Calculations on SnHf2TiO8 [P3m1] with DFT (PBEsol) yield a calculated band gap of 3.80 eV.

Calculations on Hf2Si [No. 140] with DFT (r2SCAN) yield a calculated band gap of 0.00 eV.

With PBE0@PBE, we obtain for a (100) slab of SnSiO4 [No. 113] (4.5 Å film) a calculated band gap of 5.30 eV.

Calculations on a (010) slab of ZrPtGe2 [No. 31] (12.4 Å film) with DFT (PBE) yield a calculated band gap of 0.00 eV.

Calculations on In2AsN [No. 115] with SCAN yield a calculated band gap of 0.00 eV.

Calculations on a 2D form of PbCdTe2 [No. 160] (2 layers) with PBE0@PBE yield a calculated band gap of 1.91 eV.

Calculations on the (001) surface of Na2S [Pnma] (12.5 Å film) with HSE06@PBE yield a calculated band gap of 2.89 eV.

Calculations on a (110) slab of YAl2N3 [No. 36] (15.0 Å film) with HSE06@PBE yield a calculated band gap of 3.17 eV.